Simulation summary

[DFT-r2SCAN] ferroelectric orthorhombic HfO2, Ti-C pair (Ti_Hf–C_O), charge -2, at a 4-fold site of O, C1 symmetry, local vibrational mode: the only one, mainly a stretch of Ti-C (remark: its lab check passed, but had no case like this): ¹²C→¹³C isotope shift of the harmonic frequency for the defect's C atom = -28.1 cm^-1, isotope shift of the harmonic wavenumber (⁴⁶Ti in place of ⁴⁸Ti at a Ti 1.86 Å from the defect's C) = 1.3 cm-1
[DFT-r2SCAN] monoclinic InGaZnO4 (P2/m), vacancy-Si pair (Vac_Ga–Si_Ga), Ga and Zn ordered in rows, charge -2, C1 symmetry, local vibrational mode: the 2nd highest of 4 (remark: its lab check passed, but had no case like this): change in harmonic wavenumber when the defect's silicon-28 atom is replaced by silicon-30 = -9.8 cm^-1, ¹⁶O → ¹⁸O isotope shift of the harmonic frequency for an O atom 1.65 Å from the defect Si atom = -17.5 cm^-1
[DFT-r2SCAN] bixbyite In2O3 (Ia-3), N at the O position (N_O), charge 0, C1 symmetry, local vibrational mode: the only one, mainly a stretch of In-N (remark: its lab check passed, but had no case like this; may lie within the host's longitudinal optical band): Δω_harm (¹⁶O → ¹⁸O at a nearby O site) = -3.1 cm^-1
[DFT-r2SCAN] wurtzite GaN, H-Mg pair (H_i–Mg_Ga), charge 0, Cs symmetry, local vibrational mode: the 4th highest of 4, mostly of atoms other than the defect's H, in a phonon gap (remark: its lab check passed, but had no case like this): H→D isotope shift of the defect's harmonic vibrational frequency = -10.4 cm^-1, harmonic isotopic frequency ratio ω_H/ωD (D substituted for the H atom of the defect) = 1.025, harmonic wavenumber shift Δν for ¹⁵N-for-¹⁴N substitution at one nitrogen atom 1.03 Å from the defect's hydrogen = -10.4 cm^-1
[DFT-r2SCAN] monoclinic Ga2O3, S-Be pair (S_O–Be_Ga), charge +3, at a 6-fold site of Ga and a 4-fold site of O, C1 but nearly Cs symmetry, local vibrational mode: the highest of 3 (remark: its lab check passed, but had no case like this; the structure may be metastable in r2SCAN): isotopic shift of the harmonic frequency on replacing the defect's ³²S with ³⁴S = -6.2 cm^-1, ¹⁶O → ¹⁸O isotope shift of the harmonic frequency for an O atom 1.58 Å from the defect S atom = -12.7 cm^-1
[DFT-r2SCAN] c-Si, Zn-B pair (Zn_Si–B_Si), charge -1, C3v symmetry, local vibrational mode: the only one, 2-fold degenerate: Δω_harm (¹¹B→¹⁰B at defect B) = 26.3 cm^-1
[DFT-r2SCAN] 4H-SiC (P63mc), vacancy of Si next to interstitial H, 4H polytype, charge -3, Cs symmetry, local vibrational mode: the 2nd highest of 3 found about its light atoms, a bend or wag of H across its bond to C (remark: further local modes may be missing): harmonic wavenumber shift on replacing ¹²C with ¹³C at a neighboring site 1.10 Å from the defect H atom = -8.1 cm^-1
[DFT-r2SCAN] tetragonal HfSiO4 (I41/amd), H-H pair (H_i–H_i), charge -2, C2 symmetry, local vibrational mode: the 2nd highest of 4, shared by the defect's H and H: isotope shift of the harmonic frequency on replacing both H atoms of the defect with D = -567.3 cm^-1, harmonic H/D frequency ratio with both H atoms of the defect replaced by D = 1.390